Calculated properties

We ran GGA-PBEsol on KAuS2 (space group P4/mbm, no. 127) and found that its lowest optical phonon at the zone centre (negative if imaginary) is 23.46 cm⁻¹, its mean electronic relative permittivity is 6.632, its mean lattice thermal conductivity at 300 K is 3.593 W/(m K), its lattice thermal conductivity across the c axis at 300 K is 0.834 W/(m K), its lattice thermal conductivity along the c axis at 300 K is 9.112 W/(m K) and its mean lattice thermal conductivity at 300 K with a single isotope of each element is 3.640 W/(m K).
When GeS2 (space group I-42d, no. 122) is calculated with DFT-LDA (remark: doubtful: it relaxed to a cell whose proportions differ from the given one's by over 8%), the lowest optical phonon at the zone centre (negative if imaginary) is 92.28 cm⁻¹.
When Au3AsTe4 (space group I-42m, no. 121) (on the lattice of Cu3AsTe4) is calculated with GGA-PBEsol, the lowest optical phonon at the zone centre (negative if imaginary) is -36.16 cm⁻¹.
When TiSnPtSe6 (space group P3m1, no. 156) (+1.2% biaxial strain in the (0001) plane) is calculated with rVV10, the lowest optical phonon at the zone centre (negative if imaginary) is 22.12 cm⁻¹.
We ran DFT-LDA on PtIn2 (space group Fm-3m, no. 225) (+2.4% biaxial strain in the (111) plane) and found that its lowest optical phonon at the zone centre (negative if imaginary) is 137.4 cm⁻¹.
We ran GGA-PBEsol on NbTaWMo (space group Pmmm, no. 47) and found that its lowest optical phonon at the zone centre (negative if imaginary) is 152.1 cm⁻¹, its electron-phonon coupling constant λ is 0.258 and its electrons' mean free path at 300 K is 16.86 nm.
We ran HSE06 hybrid DFT on Cs2BaCd2O4 (space group C2/m, no. 12) and found that its lowest optical phonon at the zone centre (negative if imaginary) is 41.06 cm⁻¹.
We ran r2SCAN meta-GGA on BaMg4Ge2Si (space group P4/mmm, no. 123) and found that its lowest optical phonon at the zone centre (negative if imaginary) is 79.97 cm⁻¹.
We ran r2SCAN meta-GGA on stannite Cu2HgSiTe4 (space group I-42m, no. 121) and found that its lowest optical phonon at the zone centre (negative if imaginary) is 36.31 cm⁻¹ and its lattice thermal conductivity along the c axis at 300 K is 2.296 W/(m K).
We ran rVV10 on Pt2Se3Te (space group P3m1, no. 156) (+1% uniaxial strain along [1-100]) and found that its lowest optical phonon at the zone centre (negative if imaginary) is 33.35 cm⁻¹.
We ran r2SCAN meta-GGA on wurtz-stannite Ag2CdSiS4 (+2.4% biaxial strain in the (010) plane) and found that its lowest optical phonon at the zone centre (negative if imaginary) is 33.88 cm⁻¹, its mean electronic relative permittivity is 5.786 and its long-wavelength refractive index (mean over directions) is 2.405.
When TbRu2B2 (space group I4/mmm) is calculated with HSE12, the lowest optical phonon at the zone centre (negative if imaginary) is 90.34 cm⁻¹.
We ran vdW-DF2 on KNaPH (space group P3m1, no. 156) and found that its lowest optical phonon at the zone centre (negative if imaginary) is 78.56 cm⁻¹.
We ran GGA-PBEsol on La2PdSi3 (space group Pmm2, no. 25) (+1% biaxial strain in the (001) plane) and found that its lowest optical phonon at the zone centre (negative if imaginary) is 87.53 cm⁻¹.
When GaSb3STe5 (space group R3m, no. 160) (at 1 GPa) is calculated with rVV10, the lowest optical phonon at the zone centre (negative if imaginary) is 20.72 cm⁻¹.
In experiments on unstrained CaO2 (tetragonal, I4/mmm), the refractive index is 1.895 (at 589 nm). When CaO2 (space group Pna2_1, no. 33) (-1% biaxial strain in the (001) plane) is calculated with GGA-PBEsol, the lowest optical phonon at the zone centre (negative if imaginary) is 133.1 cm⁻¹, the mean electronic relative permittivity is 3.529 and the long-wavelength refractive index (mean over directions) is 1.879.